Calculated properties

(11-20)-oriented intermetallic SrCuBi surface (space group P6₃/mmc), 4.6 Å film / LDA (remark: doubtful: it includes the strain energy of another functional's geometry) / surface energy 0.82 J/m²
(100)-oriented intermetallic NiCu₂Al surface (space group I-4m2), 7.2 Å film / HSE06 (remark: doubtful: it includes the strain energy of another functional's geometry) / surface energy 1.69 J/m²
(100)-oriented intermetallic MgCu₅ surface (space group C2/m), 3.9 Å film / SG4 (remark: doubtful: it includes the strain energy of another functional's geometry) / surface energy 1.88 J/m²
(010)-oriented intermetallic PtAu₄Ag surface (space group Cmc2₁), 14.8 Å film / HISS (remark: doubtful: it includes the strain energy of another functional's geometry) / surface energy 1.03 J/m²